{"compound": "Pb5SSe4 (110) surface", "space_group": "I4/m, No. 87", "system": "13.6 Å film", "method": "r2SCAN", "IP [eV]": 4.9}